Calculated properties

Formula & Space group & Theory & Remark & Enthalpy of formation [eV per atom] & experimental value \\
\hline
PtCo2Cu2Al5 & C2/m & PBEsol & - & -0.50 & - \\
Y2Zr2BiSb & Cmcm & PBEsol & - & -0.77 & - \\
Sc2HfIn & P4/mmm & LDA & doubtful: it includes the strain energy of another functional's geometry & -0.24 & - \\
MgLaAu2Zn2 & P-3m1 & PBEsol & - & -0.56 & - \\
CaRuIrSi2 & I-4m2 & rev-vdW-DF2 & doubtful: it includes the strain energy of another functional's geometry & -0.79 & - \\
Cu2HgSnS4 & I-42m & HSE06 & - & -0.39 & - \\
Ga2SnTe & I-42d & r2SCAN+D3(BJ) & doubtful: it includes the strain energy of another functional's geometry & -0.17 & - \\
hexagonal WSi2 & P6_222 & SCAN & - & -0.20 & WSi2 (MoSi2-type, C11b, I4/mmm): formation enthalpy = -0.318 eV/atom (298 K) \\
Fe3Co4Ge2 & P-3m1 & PET-OMat-S (machine-learned potential) & - & -0.14 & - \\
Ge4RuP4 & P1 & LDA & doubtful: it includes the strain energy of another functional's geometry & -0.23 & - \\
YSc4Hf & Amm2 & SCAN+rVV10 & doubtful: it includes the strain energy of another functional's geometry & 0.05 & - \\
Au4SnSiSb2 & Imma & LDA & doubtful: it includes the strain energy of another functional's geometry & -0.04 & - \\
Mo4Rh8Co3Ni & Cm & r2SCAN & - & -0.15 & - \\
Pb4SnSe2Te3 & I4mm & HSE06 & - & -0.46 & - \\
BaSr5S2Te2Se2 & Pm & PBEsol & - & -1.95 & - \\
Ta2SnSe4 & Imm2 & HSE06 & doubtful: it includes the strain energy of another functional's geometry & -0.79 & - \\
BiNbO4 & P-1 & r2SCAN+D3(BJ)-ATM & - & -2.32 & - \\
Zr4Zn2In5 & P2/m & r2SCAN+D3(BJ)-ATM & - & -0.41 & - \\
rhombohedral CdSnO3 & - & PBEsol+D3 & doubtful: it includes the strain energy of another functional's geometry & -1.58 & - \\
Sn8Ge4PbSi3 & Pm & PET-OMat-S (machine-learned potential) & - & 0.14 & - \\
Sc4Ni5Zn & P4/mmm & PET-OMat-S (machine-learned potential) & - & -0.45 & - \\
Pb2Sn8SeSTe8 & Cmmm & AM05 & doubtful: it includes the strain energy of another functional's geometry & -0.33 & - \\
Ag2HgGeS3Se & Cm & r2SCAN & - & -0.29 & - \\
ordered Hf0.5Zr0.5O & P321 & r2SCAN & - & -2.85 & - \\